Computed values

* GaNaRb2I4 [P2/m, #10], at 4 GPa: r²SCAN longest I–neighbour distance in the first coordination sphere 3.467 Å, ΔV/V0 -16.96 %
* Ca2SrAs2 [P-3m1, #164], biaxially strained by +2.4% in the (0001) plane, cell otherwise fixed: PBEsol+D3(BJ) ε∞ (isotropic average) 7.518, zero-frequency electronic refractive index (directional average) 2.742, ne − no 0.118
* CaSr3F8 [I4/mmm, #139]: r²SCAN volume per atom 15.5 A^3/atom
* Sn2Rh [I4/mcm, #140], (001) biaxial strain, ε = +1%: r²SCAN electronic density of states near the Fermi level (within about 0.2 eV) 0.376 states/eV per atom, E_strain 2.734 meV/atom, mean in-plane stress σ∥ (positive = tensile) 2.326 GPa
* Ga3Ni2CoZr3 [P-62m, #189]: PET-OMat-S (machine-learned potential) elastic modulus C44 87.47 GPa, Voigt-Reuss-Hill Poisson ratio ν_VRH 0.312, polycrystalline longitudinal sound velocity 5.292 km s⁻¹, shear sound speed (polycrystalline) 2.764 km s⁻¹, θD from elastic constants 367.4 K
* cubic manganese hexafluorozirconate: HSE E_form -3.59 eV atom⁻¹
* InTaF6 [R-3]: DD-PBE0 calculated minimum vertical band gap 7.196 eV
* GaK4I5 [I4, #79]: GGA-PBEsol (remark: without LO-TO splitting) maximum zone-center phonon frequency (no LO-TO splitting) 116 cm-1
* In5As4Sb [I-4m2, #119]: HISS+SOC calculated energy gap 0.42 eV
* CaV2O4 [Fd-3m]: r²SCAN+rVV10 total magnetic moment per atom 0.57 μB/atom
* Cd2OS [Pnma]: HSE calculated minimum vertical band gap 1.101 eV
* Ge2Si [P-3m1], -1.5% biaxial strain in the (0001) plane: HSE calculated energy gap 0.87 eV
* Ba2CN2Br2 [C2/m, #12], (001) biaxial strain, ε = -1.5%: r²SCAN+D4 lowest optical phonon frequency at Γ (imaginary shown as negative) 60.61 cm-1, ε∞ (isotropic average) 3.212, zero-frequency electronic refractive index (directional average) 1.792
* Mg4GeSe5 [I4/m, #87], (001) biaxial strain, ε = +1%: r²SCAN lowest optical phonon frequency at Γ (imaginary shown as negative) -53.04 cm-1, ε∞ (isotropic average) 9.602, zero-frequency electronic refractive index (directional average) 3.099
* Ru4Nb3Ta [Imm2, #44]: PET-OMAD-S (machine-learned potential) E_form -0.22 eV atom⁻¹
* LaRu2GeSi [I4mm], on the lattice of LaCo2GeSi: HSE12s electronic density of states near the Fermi level (within about 0.2 eV) 0.479 states/eV per atom
* ScGa3O6 [R-3, #148]: r²SCAN volume per atom 10.5 A^3/atom
* Cs2Sb2OTe3 [P1]: GGA-PBEsol volume per atom 38.1 A^3/atom
* AlLa4Mg [P4/mmm, #123]: BEEF-vdW (remark: doubtful) electronic density of states near the Fermi level (within about 0.2 eV) 1.389 states/eV per atom
* CuF3 [R-3c], -1.2% biaxial strain in the (10-10) plane: PBEsol+DMFT maximum dynamically screened moment of a d shell in the paramagnetic state 1.781 μ_B, max. instantaneous d moment 1.832 μ_B
* In2Ni [Fm-3m, #225]: SevenNet-l3i5 (machine-learned potential) volume per atom 20.3 A^3/atom
* Ag2Au3 [C2/m, #12]: EAM (force field) volume per atom 16.8 A^3/atom
* PtHf3S3Se5 [P3m1, #156], (0001) biaxial strain, ε = -2%: r²SCAN+rVV10 ε⊥ (normal to the (0001) plane) 1.324 %
* B7NP6 [I-4m2, #119]: GGA-PBEsol lowest optical phonon frequency at Γ (imaginary shown as negative) 104.0 cm-1